Computed values

When titanium iridium boride (Ti2Ir6B) (Fm-3m) is calculated with TPSS, the density of electronic states g(E) within roughly 0.2 eV on either side of the Fermi level is 0.362 states/eV per atom.